First-principles data

orthorhombic Sr₂CuNi₂O₅ in Cmmm, orthorhombic
functional: PBE+U
maximum local spin moment: 0.000 Bohr magnetons

VSnS4 in P3m1
functional: r²SCAN
maximum local spin moment: 1.224 Bohr magnetons